Calculated properties

* ScKSe₄ [P4/nbm, tetragonal]: HSE06 theoretical energy gap 0.90 eV
* Al₇Cu₈BO₁₆ [R-3m, rhombohedral]: B3LYP theoretical energy gap 3.56 eV